Simulation summary

Q: What does r2SCAN+rVV10 give for a freestanding ZrO2 membrane with (001) faces and 2 cation layers, derived from the monoclinic P21/c polymorph (no adsorbates) (remark: not checked against measurements; it may have no barrier to the lower form; only metastable)?
A: The surface stress f along the 5.13 Å cell axis (f > 0 for tension) is 2.08 N/m, the tension-positive surface stress at right angles to the cell's 5.13 Å side is 1.43 N/m and the absolute off-diagonal component of the surface stress tensor, with one axis along the 5.13 Å cell edge is 1.51 N/m.